{"formula": "Si(110) surface with all other sites capped by H", "case": "band of the bend of SiH bonded to Ge and two Si (2 modes per cell) at the reacting site after the step SiH4(g) → SiH3* + H* (at two bonded surface atoms (bare Ge and bare Ge)), 1.3 nm² cell", "xc": "PBEsol", "remark": "the product may have lower forms", "ω_harm (intensity-weighted mean) [cm^-1]": 590}
{"formula": "amorphous SiO2 with 4.1 OH per nm²", "case": "band of the O-H stretch of hydrogen-bonded OH bonded to Si (one mode per cell) at the reacting site before the step O-H* + O-Hf(NEtMe)3* → (O)2Hf(NEtMe)2* + HNEtMe (earlier: Hf(NEtMe)4 binds at O-H and loses NEtMe as HNEtMe), 1.5 nm² cell", "xc": "rev-vdW-DF2", "remark": "such values missed their lab check in r2SCAN+rVV10; one small patch, and a learned potential made the glass", "harmonic vibrational wavenumber ν̃ [cm^-1]": 2977}
{"formula": "4H-SiC", "case": "Al_Si-H_i pair, 4H polytype, charge 0, Cs symmetry, local vibrational mode: the 3rd highest of 4, mostly of atoms other than the defect's H and Al, in a phonon gap", "xc": "HSE06 at r2SCAN's lattice", "remark": "its lab check passed, but had no case like this", "ω_harm [cm^-1]": 727}
{"formula": "beta-Si3N4", "sg": "P63/m", "case": "Hf on Si's site next to Si on N's site, charge +3, Cs symmetry, local vibrational mode: the 3rd highest of 3 found about its light atoms, mostly of atoms other than the defect's Si, in a phonon gap", "xc": "HSE06 at r2SCAN's lattice", "remark": "its lab check passed, but had no case like this; further local modes may be missing; may lie within the host's longitudinal optical band", "ω_harm [cm^-1]": 766}
{"formula": "surface-hydroxylated α-Al2O3(0001) with bridge-bonded OH at an areal density of 15.3 nm⁻²", "case": "band of the bend of OH bonded to two Al (the 3rd highest in wavenumber of 3 such; one mode per cell) at the reacting site before the step O-H* + SiMe2(NMe2)2 → O-SiMe2(NMe2)* + HNMe2, 1.4 nm² cell", "xc": "r2SCAN+rVV10", "remark": "such values missed their lab check in r2SCAN+rVV10; less sure, as it couples to atoms that were held", "harmonic vibrational wavenumber ν̃ [cm^-1]": 764, "harmonic vibrational frequency upon H-to-D isotopic substitution [cm^-1]": 607}
{"formula": "hydroxylated monoclinic HfO2(001), with 7.6 bridging OH per nm²", "case": "band of the O-H stretch of hydrogen-bonded OH bonded to two Hf (the higher in wavenumber of 2 such; one mode per cell) at the reacting site after the step O-H* + HfCl4 → O-HfCl3* + HCl, 1.1 nm² cell", "xc": "PBEsol", "remark": "such values missed their lab check in r2SCAN+rVV10; the product may have lower forms", "harmonic vibrational wavenumber ν̃ [cm^-1]": 3323}
{"formula": "gaseous InClBr⁺", "case": "singlet, cation of: bromochloroindium", "xc": "ωB97X-D3(BJ)", "ω_1 (harmonic, 4 modes in ascending order) [cm^-1]": 82, "ω_2 (harmonic, 4 modes in ascending order) [cm^-1]": 83, "ω_3 (harmonic, 4 modes in ascending order) [cm^-1]": 299, "ω_4 (harmonic, 4 modes in ascending order) [cm^-1]": 483}
{"formula": "wurtzite GaN", "case": "H_i-H_i pair, charge 0, C3v symmetry, local vibrational mode: the highest of 3, mainly a stretch of H-H", "xc": "HSE06 at r2SCAN's lattice", "ω_harm [cm^-1]": 4447}
{"formula": "beta-Ga2O3", "case": "H_i center, charge +1, Cs symmetry, local vibrational mode: the 3rd highest of 3, a bend or wag of H across its bond to O", "xc": "HSE06 at r2SCAN's lattice", "ω_harm [cm^-1]": 1372}
{"formula": "h-BN", "case": "C_B-H_i pair, at the measured lattice, charge 0, C3v symmetry, local vibrational mode: the only one, mainly a stretch of C-H", "xc": "RPBE", "ω_harm [cm^-1]": 3062}
{"formula": "Ge(100)-(2×1), with one OH and one H on each dimer, and every OH on the same side of the row", "case": "gain peak (mostly the bend of OH bonded to Ge) in the infrared difference spectrum (after less before, reacting groups only, field normal to the surface, 20 cm-1 line width) of the step O-H* + Hf(NEtMe)4 → O-Hf(NEtMe)3* + HNEtMe, 1.3 nm² cell", "xc": "r2SCAN+rVV10", "remark": "the product may have lower forms", "harmonic vibrational wavenumber ν̃ [cm^-1]": 1086}